[DFT (r2SCAN)] Zr2Rh12P7 (P-3): average net Bader charge per Zr atom = 1.84 e, average net Bader charge per Rh atom = -0.22 e, average net Bader charge per P atom = -0.15 e
[r²SCAN+U] TlBa2LaCu2O7 (Pmm2): average net Bader charge per Tl atom = 1.36 e, average net Bader charge per Ba atom = 1.57 e, average net Bader charge per La atom = 2.12 e, average net Bader charge per Cu atom = 1.09 e, average net Bader charge per O atom = -1.26 e